At the r2SCAN level, the (10-10) surface of Ba6Pd2Ag [#162] (outermost layer a half-occupied layer of Ba2Ag, subsurface Ba2Pd) shows a half the trace of the surface stress tensor (tensile positive) of 0.1 N/m.
At the r2SCAN level, the (11-1) surface of CaCoN3 [#12] (outermost layer N, subsurface N and CaCoN) shows a half the trace of the surface stress tensor (tensile positive) of -0.2 N/m.
According to r²SCAN+rVV10, the (110) surface of BaSrAuAs [F-43m] (ending in BaSrAuAs over BaSrAuAs) has a half the trace of the surface stress tensor (tensile positive) of 0.9 N/m.
According to r2SCAN, the (110) surface of Pt [Fm-3m] (ending in Pt over Pt) has a half the trace of the surface stress tensor (tensile positive) of 2.0 N/m.